| formula | system | method | remark | shortest bond length Ir-Ir [Å] | longest bond length Ir-Ir [Å] | bond length Ir-C (to the adsorbate) [Å] |
|---|---|---|---|---|---|---|
| adsorbate-free Ir (111) facet | surface Ir atom (bonded to 9 Ir, and to C of the adsorbate; 0.1 Å above the adsorbate-free surface's top heavy atom) beside the adsorbed product of the step Cu(acac)2 → Cu(acac)* + acac*, at a coverage of 0.98/nm² | r2SCAN+rVV10 | the product may have lower forms | 2.70 | 2.76 | 2.17 |